Simulation summary

Compound; Symmetry; Theory; Remark; Energy of mixing from Ni3O4 and Pd3O4 in the Cmmm structure [meV/atom]
Ni2PdO4; Cmmm; optB86b-vdW+SOC; "not the ground state; doubtful: it includes the strain energy of another functional's geometry"; 65.68
NiPd2O4; Cmmm; optB86b-vdW+SOC; doubtful: it includes the strain energy of another functional's geometry; -30.74